Simulation summary

1. Mg5Se4S (Immm), element: Mg: r²SCAN-L change of ²⁵Mg's mean shielding with volume 0.41 ppm per %, largest ²⁵Mg shielding span (σ₃₃ − σ₁₁) 3 ppm